Calculated properties

compound & space group & case & theory & remark & result \\
\hline
GaAlS$_{2}$Se & Cm, no. 8 & - & rSCAN & - & hole mass (harmonic mean over directions) 1.049 m_e \\
InAl$_{3}$AsSb$_{3}$ & Cm, no. 8 & - & r2SCAN+D3(BJ) & doubtful & electron effective mass 0.13 m_e \\
NiSb2 & Pnnm & - & DFT-PBEsol & without LO-TO splitting & highest zone-center phonon 245 cm-1 \\
In5GaP4Sb2 & P3m1 & - & CAM-B3LYP & doubtful & calculated band gap 1.66 eV \\
Ti$_{3}$C$_{2}$N & I4/mmm, no. 139 & - & DFT (LDA) & - & volume 9.5 Å³/atom \\
Sr$_{2}$GaGe & Amm2, no. 38 & in the unit cell of Ca$_{2}$GaGe & SCAN & - & density of states within about 0.2 eV of the Fermi level 0.370 states/eV per atom; mean Fermi velocity 3.285 10⁵ m/s \\
LiLa$_{2}$AgO$_{2}$Se$_{2}$ & P$\bar{4}$m2, no. 115 & - & MGGAC & - & hole mass (harmonic mean over directions) 0.677 m_e \\
Hf3NbBi2P2 & P3m1 & on the lattice of Hf3ZrBi2P2 & PET-OMAD-S (machine-learned potential) & without LO-TO splitting & highest zone-center phonon 388 cm-1 \\
Ag$_{2}$Ge$_{4}$Sb$_{5}$As & Cm, no. 8 & - & DFT-r2SCAN & without LO-TO splitting & highest zone-center phonon 248 cm-1 \\
MnRuAuAl & F$\bar{4}$3m, no. 216 & - & DFT-PBEsol & - & density 11.09 g/cm³; mean distance to the nearest neighbour 2.644 Å; lattice constant a 6.105 Å; mean distance from the Au site to its 8 nearest neighbours 2.644 Å \\
SrLiBi & P$\bar{6}$m2, no. 187 & - & AM05 & - & lowest optical phonon at the zone centre (negative if imaginary) 74.02 cm⁻¹ \\
In2Al3As4Sb & R3m & - & DFT (LDA) & - & electron effective mass 0.05 m_e \\